Simulation summary

We ran r2SCAN+rVV10 on Na2B3N3S in P321, #150 and found that its V/N is 14.0 Å3/atom.